Calculated properties

Calculations on a Si atom (bonded to 1 O at 1.65 Å and 3 Si at 2.35 to 2.47 Å; 1.2 Å into the Si from the interface) in a stack of SiO2 on Si(001) with DFT-HSE06 (remark: one small model of the interface) yield a Si IAO charge (ground state) of 0.60 e.
With DFT-HSE06, we obtain for a Si atom (bonded to 2 Si at 2.32 to 2.34 Å and 1 Ge at 2.38 Å; 2.4 Å from the defect's centre; 4.7 Å into the Si0.75Ge0.25 from the interface) at a Si vacancy (charge 0; 4.5 Å into the Si0.75Ge0.25 from the interface) in a stack of SiO₂ on Si₀.₇₅Ge₀.₂₅(110) biaxially strained to the Si lattice constant (remark: one small model of the interface) a Si IAO charge (ground state) of -0.01 e.
Calculations on a Si atom (bonded to 4 N at 1.72 to 1.88 Å; 2.3 Å from the defect's centre; 3.6 Å into the amorphous Si3N4 from the interface) at interstitial H (charge +1; 1.5 Å into the amorphous Si3N4 from the interface) in a stack of Si₃N₄/Si(001) stack with DFT-HSE06 (remark: one small model of the interface) yield a Si IAO charge (ground state) of 1.48 e.
With DFT-HSE06, we obtain for a Si atom (bonded to 4 O at 1.58 to 1.66 Å; 1.7 Å into the amorphous SiO2 from the interface) in a stack of SiO₂ film on (11-20)-oriented 4H-SiC (remark: one small model of the interface) a Si IAO charge (ground state) of 1.80 e.